rev-vdW-DF2//r2SCAN+rVV10 predicts that the dimerized Ge(100)-(2×1) surface with one H per dimer atom, after 6.3 O/nm² are adsorbed (in-plane supercell area: 1.28 nm2) (remark: a rebuilt layer, which a real surface needn't reach; r2SCAN+rVV10 missed its lab check on level shifts) has a change in the vacuum level from the unmodified surface, with potentials aligned deep in the slab of 0.67 eV. r2SCAN + T-matrix and Boltzmann transport gives Er incorporated on the Si sublattice in 4H-silicon carbide (4H, Si(k) site, q = +1, 2 unpaired electrons, phonon scattering by free carriers neglected, 1e20 defects/cm³, T = 300 K, relaxation-time approximation) (remark: this method missed its lab check on dopants that give free carriers; the defect's scattering is probably a little low; leaves out scattering by the defect's spin or reorientation; rough, as its electronic state depends on the k-points; sensitive to a small gap between the defect's levels) a phonon frequency at 50% thermal conductivity accumulation of 5.6 THz and a MFP at the 50% point of the phonon thermal conductivity accumulation function of 100 nm. r2SCAN+rVV10 predicts that HfO₂:Tb (18.8 cat%) in the monoclinic P21/c phase with compensating V_O on 4.69% of sites (unstressed, disorder represented by a single Hf₂₆Tb₆O₆₁ quasirandom cell) has an orientationally averaged static dielectric constant, clamped cell of 16.9, a lowest principal low-frequency permittivity at constant strain, electronic plus ionic of 14.9, an intermediate principal static dielectric constant at constant strain of 17.4 and a highest principal component of the static clamped-strain permittivity of 18.3. ωB97M-V//ωB97X-D3(BJ) (ωB97X-V for some structures) predicts that the gas-phase protolysis WCl6 + CH3SH → W(CH3S)Cl5 + HCl (remark: this method missed its lab check on activation energies) has a ΔH‡ (298 K, singlet path, vs. separated reactants) of 80.5 kJ/mol.